Calculated properties

Cu<sub>2</sub>ZnSiSe<sub>2</sub>S<sub>2</sub> in Fmm2 / r²SCAN / rms displacement of Cu along the a axis at 298 K 0.128 Å / rms displacement of Cu along the b axis at 298 K 0.116 Å / rms vibrational amplitude of copper in the c direction at 298 K 0.120 Å / rms displacement of Zn along the a axis at 298 K 0.110 Å / rms displacement of Zn along the b axis at 298 K 0.106 Å / rms vibrational amplitude of zinc in the c direction at 298 K 0.112 Å
Cu<sub>2</sub>MnSnTe<sub>3</sub>S in Cm / r²SCAN+rVV10 / rms displacement of Sn along the a axis at 298 K 0.114 Å / rms displacement of Sn along the b axis at 298 K 0.110 Å / rms vibrational amplitude of tin in the c direction at 298 K 0.107 Å / rms displacement of Te along the a axis at 298 K 0.114 Å / rms displacement of Te along the b axis at 298 K 0.111 Å / rms vibrational amplitude of tellurium in the c direction at 298 K 0.113 Å
Tl<sub>2</sub>HgGeTe<sub>4</sub> in I-42m / r²SCAN+rVV10 / rms vibrational amplitude of thallium in the c direction at 298 K 0.185 Å / r.m.s. amplitude of thermal vibration of Tl transverse to the c-axis at T = 298 K 0.213 Å / rms vibrational amplitude of mercury in the c direction at 298 K 0.116 Å / r.m.s. amplitude of thermal vibration of Hg transverse to the c-axis at T = 298 K 0.213 Å / rms vibrational amplitude of germanium in the c direction at 298 K 0.109 Å / r.m.s. amplitude of thermal vibration of Ge transverse to the c-axis at T = 298 K 0.133 Å
RbAs in P2<sub>1</sub>2<sub>1</sub>2<sub>1</sub> / r²SCAN+rVV10 / rms displacement of Rb along the a axis at 298 K 0.162 Å / rms displacement of Rb along the b axis at 298 K 0.200 Å / rms vibrational amplitude of rubidium in the c direction at 298 K 0.168 Å / rms displacement of As along the a axis at 298 K 0.139 Å / rms displacement of As along the b axis at 298 K 0.147 Å / rms vibrational amplitude of arsenic in the c direction at 298 K 0.136 Å
AgGaGeS4 in I-4 / r²SCAN / rms vibrational amplitude of sulfur in the c direction at 298 K 0.119 Å / r.m.s. amplitude of thermal vibration of S transverse to the c-axis at T = 298 K 0.107 Å
Cs4USe5 in I4 / r²SCAN+rVV10 / rms vibrational amplitude of cesium in the c direction at 298 K 0.183 Å / r.m.s. amplitude of thermal vibration of Cs transverse to the c-axis at T = 298 K 0.167 Å / rms vibrational amplitude of uranium in the c direction at 298 K 0.173 Å / r.m.s. amplitude of thermal vibration of U transverse to the c-axis at T = 298 K 0.122 Å / rms vibrational amplitude of selenium in the c direction at 298 K 0.192 Å / r.m.s. amplitude of thermal vibration of Se transverse to the c-axis at T = 298 K 0.145 Å
InGa<sub>2</sub>Sb<sub>3</sub> in Cc / r²SCAN+rVV10 / rms displacement of Sb along the a axis at 298 K 0.103 Å / rms displacement of Sb along the b axis at 298 K 0.103 Å / rms vibrational amplitude of antimony in the c direction at 298 K 0.103 Å
MgGeN2 in Cm / r²SCAN / rms displacement of N along the a axis at 298 K 0.067 Å / rms displacement of N along the b axis at 298 K 0.067 Å / rms vibrational amplitude of nitrogen in the c direction at 298 K 0.065 Å
NaC<sub>2</sub>O<sub>3</sub>N<sub>2</sub>H<sub>3</sub> in P2<sub>1</sub>/m / r²SCAN / rms displacement of H along the a axis at 298 K 0.147 Å / rms displacement of H along the b axis at 298 K 0.259 Å / rms vibrational amplitude of hydrogen in the c direction at 298 K 0.147 Å
CaNbSi<sub>2</sub>O<sub>7</sub> in C2 / r²SCAN / rms displacement of Si along the a axis at 298 K 0.061 Å / rms displacement of Si along the b axis at 298 K 0.066 Å / rms vibrational amplitude of silicon in the c direction at 298 K 0.063 Å / rms displacement of O along the a axis at 298 K 0.085 Å / rms displacement of O along the b axis at 298 K 0.085 Å / rms vibrational amplitude of oxygen in the c direction at 298 K 0.089 Å
TmCrO<sub>4</sub> in I4<sub>1</sub>22 / r²SCAN+U / rms vibrational amplitude of thulium in the c direction at 298 K 0.062 Å / r.m.s. amplitude of thermal vibration of Tm transverse to the c-axis at T = 298 K 0.069 Å / rms vibrational amplitude of chromium in the c direction at 298 K 0.056 Å / r.m.s. amplitude of thermal vibration of Cr transverse to the c-axis at T = 298 K 0.068 Å / rms vibrational amplitude of oxygen in the c direction at 298 K 0.082 Å / r.m.s. amplitude of thermal vibration of O transverse to the c-axis at T = 298 K 0.098 Å
Pb<sub>15</sub>TiO<sub>17</sub> in Pmm2 / r²SCAN+rVV10 / rms displacement of Pb along the a axis at 298 K 0.097 Å / rms displacement of Pb along the b axis at 298 K 0.101 Å / rms vibrational amplitude of lead in the c direction at 298 K 0.115 Å / rms displacement of Ti along the a axis at 298 K 0.072 Å / rms displacement of Ti along the b axis at 298 K 0.077 Å / rms vibrational amplitude of titanium in the c direction at 298 K 0.105 Å
HgIn4P4S in R3m / r²SCAN+rVV10 / rms vibrational amplitude of mercury in the c direction at 298 K 0.126 Å / r.m.s. amplitude of thermal vibration of Hg transverse to the c-axis at T = 298 K 0.190 Å / rms vibrational amplitude of indium in the c direction at 298 K 0.111 Å / r.m.s. amplitude of thermal vibration of In transverse to the c-axis at T = 298 K 0.107 Å / rms vibrational amplitude of phosphorus in the c direction at 298 K 0.104 Å / r.m.s. amplitude of thermal vibration of P transverse to the c-axis at T = 298 K 0.102 Å
Ti<sub>3</sub>VC<sub>4</sub> in Cmmm / r²SCAN / rms displacement of Ti along the a axis at 298 K 0.051 Å / rms displacement of Ti along the b axis at 298 K 0.051 Å / rms vibrational amplitude of titanium in the c direction at 298 K 0.050 Å / rms displacement of V along the a axis at 298 K 0.059 Å / rms displacement of V along the b axis at 298 K 0.058 Å / rms vibrational amplitude of vanadium in the c direction at 298 K 0.065 Å
MgMoTeO<sub>6</sub> in P2<sub>1</sub>2<sub>1</sub>2 / r²SCAN+rVV10 / rms displacement of Mg along the a axis at 298 K 0.081 Å / rms displacement of Mg along the b axis at 298 K 0.086 Å / rms vibrational amplitude of magnesium in the c direction at 298 K 0.088 Å / rms displacement of Mo along the a axis at 298 K 0.072 Å / rms displacement of Mo along the b axis at 298 K 0.086 Å / rms vibrational amplitude of molybdenum in the c direction at 298 K 0.086 Å
ZnInAlTeSe<sub>3</sub> in P1 / r²SCAN+rVV10 / rms displacement of Zn along the a axis at 298 K 0.121 Å / rms displacement of Zn along the b axis at 298 K 0.119 Å / rms vibrational amplitude of zinc in the c direction at 298 K 0.122 Å / rms displacement of In along the a axis at 298 K 0.118 Å / rms displacement of In along the b axis at 298 K 0.118 Å / rms vibrational amplitude of indium in the c direction at 298 K 0.106 Å
Pt(SO<sub>4</sub>)<sub>2</sub> in C2/m / r²SCAN+rVV10 / rms displacement of O along the a axis at 298 K 0.124 Å / rms displacement of O along the b axis at 298 K 0.147 Å / rms vibrational amplitude of oxygen in the c direction at 298 K 0.102 Å
Ba<sub>2</sub>GeSi<sub>3</sub>O<sub>10</sub> in P2<sub>1</sub> / r²SCAN / rms displacement of Si along the a axis at 298 K 0.084 Å / rms displacement of Si along the b axis at 298 K 0.081 Å / rms vibrational amplitude of silicon in the c direction at 298 K 0.076 Å / rms displacement of O along the a axis at 298 K 0.118 Å / rms displacement of O along the b axis at 298 K 0.105 Å / rms vibrational amplitude of oxygen in the c direction at 298 K 0.109 Å
AgAlGeS<sub>4</sub> in I-4 / r²SCAN / rms vibrational amplitude of silver in the c direction at 298 K 0.154 Å / r.m.s. amplitude of thermal vibration of Ag transverse to the c-axis at T = 298 K 0.152 Å / rms vibrational amplitude of aluminum in the c direction at 298 K 0.103 Å / r.m.s. amplitude of thermal vibration of Al transverse to the c-axis at T = 298 K 0.099 Å / rms vibrational amplitude of germanium in the c direction at 298 K 0.095 Å / r.m.s. amplitude of thermal vibration of Ge transverse to the c-axis at T = 298 K 0.101 Å
BaNiNpO<sub>6</sub> in C2 / r²SCAN+U / rms displacement of Ba along the a axis at 298 K 0.107 Å / rms displacement of Ba along the b axis at 298 K 0.113 Å / rms vibrational amplitude of barium in the c direction at 298 K 0.082 Å / rms displacement of Ni along the a axis at 298 K 0.084 Å / rms displacement of Ni along the b axis at 298 K 0.075 Å / rms vibrational amplitude of nickel in the c direction at 298 K 0.100 Å
BaB<sub>5</sub>O<sub>7</sub>F<sub>3</sub> in Cmc2<sub>1</sub> / r²SCAN / rms displacement of O along the a axis at 298 K 0.075 Å / rms displacement of O along the b axis at 298 K 0.164 Å / rms vibrational amplitude of oxygen in the c direction at 298 K 0.094 Å / rms displacement of F along the a axis at 298 K 0.143 Å / rms displacement of F along the b axis at 298 K 0.121 Å / rms vibrational amplitude of fluorine in the c direction at 298 K 0.182 Å
BaAg2SiSe3S in P1 / r²SCAN+rVV10 / rms displacement of Ag along the a axis at 298 K 0.177 Å / rms displacement of Ag along the b axis at 298 K 0.175 Å / rms vibrational amplitude of silver in the c direction at 298 K 0.181 Å / rms displacement of Ba along the a axis at 298 K 0.115 Å / rms displacement of Ba along the b axis at 298 K 0.121 Å / rms vibrational amplitude of barium in the c direction at 298 K 0.113 Å
Cu<sub>2</sub>CdGeTe<sub>2</sub>Se<sub>2</sub> in Fmm2 / r²SCAN+rVV10 / rms displacement of Ge along the a axis at 298 K 0.105 Å / rms displacement of Ge along the b axis at 298 K 0.101 Å / rms vibrational amplitude of germanium in the c direction at 298 K 0.097 Å / rms displacement of Te along the a axis at 298 K 0.116 Å / rms displacement of Te along the b axis at 298 K 0.107 Å / rms vibrational amplitude of tellurium in the c direction at 298 K 0.108 Å
SrGeSe<sub>2</sub> in Pmc2<sub>1</sub> / r²SCAN+rVV10 / rms displacement of Se along the a axis at 298 K 0.100 Å / rms displacement of Se along the b axis at 298 K 0.105 Å / rms vibrational amplitude of selenium in the c direction at 298 K 0.101 Å
Cu<sub>3</sub>MnSe<sub>4</sub> in I-42m / r²SCAN / rms vibrational amplitude of copper in the c direction at 298 K 0.146 Å / r.m.s. amplitude of thermal vibration of Cu transverse to the c-axis at T = 298 K 0.145 Å / rms vibrational amplitude of manganese in the c direction at 298 K 0.136 Å / r.m.s. amplitude of thermal vibration of Mn transverse to the c-axis at T = 298 K 0.137 Å / rms vibrational amplitude of selenium in the c direction at 298 K 0.132 Å / r.m.s. amplitude of thermal vibration of Se transverse to the c-axis at T = 298 K 0.132 Å
Cu2MgSiTeSe3 in Cm / r²SCAN / rms displacement of Cu along the a axis at 298 K 0.134 Å / rms displacement of Cu along the b axis at 298 K 0.132 Å / rms vibrational amplitude of copper in the c direction at 298 K 0.136 Å / rms displacement of Mg along the a axis at 298 K 0.120 Å / rms displacement of Mg along the b axis at 298 K 0.119 Å / rms vibrational amplitude of magnesium in the c direction at 298 K 0.136 Å
NaGeTaO<sub>5</sub> in C2/c / r²SCAN / rms displacement of Ta along the a axis at 298 K 0.072 Å / rms displacement of Ta along the b axis at 298 K 0.069 Å / rms vibrational amplitude of tantalum in the c direction at 298 K 0.069 Å / rms displacement of O along the a axis at 298 K 0.092 Å / rms displacement of O along the b axis at 298 K 0.090 Å / rms vibrational amplitude of oxygen in the c direction at 298 K 0.095 Å
PtVO<sub>4</sub> in I4<sub>1</sub>md / r²SCAN / rms vibrational amplitude of platinum in the c direction at 298 K 0.042 Å / r.m.s. amplitude of thermal vibration of Pt transverse to the c-axis at T = 298 K 0.045 Å / rms vibrational amplitude of vanadium in the c direction at 298 K 0.052 Å / r.m.s. amplitude of thermal vibration of V transverse to the c-axis at T = 298 K 0.062 Å / rms vibrational amplitude of oxygen in the c direction at 298 K 0.058 Å / r.m.s. amplitude of thermal vibration of O transverse to the c-axis at T = 298 K 0.071 Å
Zn2P2S6 in C2/m / r²SCAN+rVV10 / rms displacement of S along the a axis at 298 K 0.096 Å / rms displacement of S along the b axis at 298 K 0.096 Å / rms vibrational amplitude of sulfur in the c direction at 298 K 0.119 Å
Ba<sub>3</sub>V<sub>2</sub>S<sub>7</sub> in P6<sub>3</sub> / r²SCAN+rVV10 / rms vibrational amplitude of barium in the c direction at 298 K 0.137 Å / r.m.s. amplitude of thermal vibration of Ba transverse to the c-axis at T = 298 K 0.114 Å / rms vibrational amplitude of vanadium in the c direction at 298 K 0.089 Å / r.m.s. amplitude of thermal vibration of V transverse to the c-axis at T = 298 K 0.101 Å / rms vibrational amplitude of sulfur in the c direction at 298 K 0.118 Å / r.m.s. amplitude of thermal vibration of S transverse to the c-axis at T = 298 K 0.117 Å
ordered Mg<sub>0.2</sub>Cd<sub>0.8</sub>Se in I-4 / r²SCAN+rVV10 / rms vibrational amplitude of magnesium in the c direction at 298 K 0.133 Å / r.m.s. amplitude of thermal vibration of Mg transverse to the c-axis at T = 298 K 0.131 Å / rms vibrational amplitude of cadmium in the c direction at 298 K 0.146 Å / r.m.s. amplitude of thermal vibration of Cd transverse to the c-axis at T = 298 K 0.145 Å / rms vibrational amplitude of selenium in the c direction at 298 K 0.127 Å / r.m.s. amplitude of thermal vibration of Se transverse to the c-axis at T = 298 K 0.126 Å
BaCu(TeO3)2 in C2/c / r²SCAN / rms displacement of Te along the a axis at 298 K 0.109 Å / rms displacement of O along the a axis at 298 K 0.148 Å